r2SCAN molecular dynamics predicts that one impact of a neutral 50 eV Ar atom on amorphous SiO2 with 1.4 free OH per nm² (incident at 55° from the normal, on a line that passes 1.36 Å from O 3.6 Å below the top and 1.60 Å from O 4.2 Å below the top, slab at 0 K) (remark: the total energy wasn't well conserved; one trajectory, not a mean; a learned potential made the glass) has a maximum recoil energy of any O target atom of 19.61 eV, a maximum recoil energy of any Si target atom of 4.36 eV and a maximum recoil energy of any H target atom of 0.31 eV.